Simulation summary

compound; space group; theory; remark; result
SrAu₃Ga₄; P4/mmm; r2SCAN meta-GGA; -; "⟨V_Bader⟩(Sr) 19.2 Å3; ⟨V_Bader⟩(Au) 26.6 Å3; ⟨V_Bader⟩(Ga) 16.5 Å3"
Pd₂AgAl₃; P4/mmm; r2SCAN meta-GGA; metallic, and in good metals electrons carry most of the heat; "ratio of bulk modulus to shear modulus 2.95; vl 5.31 km/s; S-wave velocity VS 2.56 km/s; average speed of sound 2.88 km/s; Debye temp. 350 K; minimum lattice thermal conductivity 0.96 W m-1 K-1"
PtInS; Pmn2₁; r2SCAN meta-GGA; -; "nearest-neighbour bond length d(Pt–S) 2.34 Å; nearest-neighbour bond length d(In–S) 2.58 Å; nearest-neighbour bond length d(Pt–In) 2.62 Å"
LaYRu₂Ga₂; P-3m1; r2SCAN meta-GGA; -; electronic density of states at the Fermi level N(EF) 0.61 per eV per atom